DFT results

[r2SCAN] cubic RuPtAl2 intermetallic (Fm-3m): net spin moment = 0.00 μ_B/atom
[PBE] orthorhombic ZrTi2N3I3 (Pmmn): net spin moment = 0.00 μ_B/atom
[r2SCAN+rVV10] orthorhombic CrVI4 (chromium vanadium iodide) (Imma): net spin moment = 1.17 μ_B/atom
[r2SCAN+U] Ni2FeO6 (P-31m): net spin moment = 0.00 μ_B/atom
[r2SCAN] tetragonal CaCuOF (P4/nmm): net spin moment = 0.00 μ_B/atom
[r2SCAN] rhombohedral YGa(BO3)2 (R-3): net spin moment = 0.00 μ_B/atom
[r2SCAN] monoclinic Mn2Ir3(CN)7 (Cm): net spin moment = 0.00 μ_B/atom
[r2SCAN] hexagonal SrHgO2 (strontium mercury oxide) (P6_3/mcm): net spin moment = 0.00 μ_B/atom
[r2SCAN+rVV10] monoclinic Na4MoO5 (sodium molybdenum oxide) (C2/m): net spin moment = 0.00 μ_B/atom
[PBE] trigonal K2PtC2 (potassium platinum carbide) (P-3m1): net spin moment = 0.00 μ_B/atom
[r2SCAN+U] Cs2NiFeO4 (I-4): net spin moment = 0.25 μ_B/atom
[r2SCAN+U] Ba2YMoO6 (I4/mmm): net spin moment = 0.00 μ_B/atom
[r2SCAN] trigonal Ta2H (tantalum hydride) (P-3m1): net spin moment = 0.00 μ_B/atom
[r2SCAN] orthorhombic VCo2B4 (vanadium cobalt boride) (Immm): net spin moment = 0.00 μ_B/atom
[r2SCAN] rhombohedral KIrF6 (potassium iridium fluoride) (R-3): net spin moment = 0.00 μ_B/atom
[r2SCAN] hexagonal TaB3 (tantalum boride) (P-62m): net spin moment = 0.00 μ_B/atom
[r2SCAN] triclinic NaHSO4 (P1): net spin moment = 0.00 μ_B/atom
[r2SCAN+rVV10] cubic VOF (P2_13): net spin moment = 0.67 μ_B/atom
[r2SCAN+rVV10] Ba3Ir2O9 (R-3m): net spin moment = 0.00 μ_B/atom
[r2SCAN] NaTi2Te2Se (R-3m): net spin moment = 0.00 μ_B/atom
[r2SCAN+rVV10] trigonal Sn5Sb2Te6Se2 (P-3m1): net spin moment = 0.00 μ_B/atom
[PBEsol] rhombohedral HoScS3 (holmium scandium sulfide) (R32) (remark: 4f moments left out): net spin moment = 0.00 μ_B/atom
[r2SCAN] tetragonal MnVO4 (manganese vanadium oxide) (P-42_1m): net spin moment = 0.00 μ_B/atom
[r2SCAN+rVV10] trigonal Sr5Pb2S2I10 (P3m1): net spin moment = 0.00 μ_B/atom
[r2SCAN] CsAlF4 (P-62m): net spin moment = 0.00 μ_B/atom
[HSE06] triclinic Mg4TiGe3O12 (P1): net spin moment = 0.00 μ_B/atom
[r2SCAN] orthorhombic CaFe6Ga6 intermetallic (Immm) (remark: the magnetic order is undecided): net spin moment = 0.00 μ_B/atom
[r2SCAN+rVV10] RaAl2Te4 (Fddd): net spin moment = 0.00 μ_B/atom
[r2SCAN] monoclinic ScAl3N4 (scandium aluminum nitride) (Pm): net spin moment = 0.00 μ_B/atom
[r2SCAN+rVV10] vacancy-ordered double perovskite Cs2RuBr6: net spin moment = 0.00 μ_B/atom
[PBE] cubic Os3Sn3Si4 (osmium tin silicide) (Im-3m): net spin moment = 0.00 μ_B/atom
[r2SCAN+D4] BiAu3S3 (R-3c): net spin moment = 0.00 μ_B/atom